Sr3Ca5Mn8O24 in P4/mmm | r2SCAN+U | nearest-neighbour Mn–O distance 1.87 Å | nearest-neighbour Ca–O distance 2.34 Å | nearest-neighbour Sr–O distance 2.43 Å
PtInS in Pmn2_1 | DFT-r2SCAN | nearest-neighbour Pt–S distance 2.34 Å | nearest-neighbour In–S distance 2.58 Å | nearest-neighbour Pt–In distance 2.62 Å
BaSrRhO3 in C2/m | DFT-r2SCAN | nearest-neighbour Rh–O distance 1.95 Å | nearest-neighbour Sr–O distance 2.52 Å | nearest-neighbour Ba–O distance 2.61 Å
Fe3Co2Rh2 in R-3m | DFT-r2SCAN | Fe–Fe nearest-neighbor distance 2.40 Å | nearest-neighbour Fe–Co distance 2.49 Å | nearest-neighbour Fe–Rh distance 2.54 Å
CsPdHBr6 in P-1 | r2SCAN+rVV10 | nearest-neighbour H–Br distance 1.71 Å | nearest-neighbour Pd–Br distance 2.48 Å | nearest-neighbour Cs–Br distance 3.64 Å
Ba2Sr5 in C2/c | DFT-r2SCAN | Sr–Sr nearest-neighbor distance 4.27 Å | nearest-neighbour Ba–Sr distance 4.35 Å
cementite (iron carbide) | DFT-r2SCAN | nearest-neighbour Fe–C distance 2.00 Å
MnWO3F2 in Cmcm | r2SCAN+U | nearest-neighbour W–O distance 1.75 Å | nearest-neighbour Mn–O distance 2.05 Å | nearest-neighbour W–F distance 2.14 Å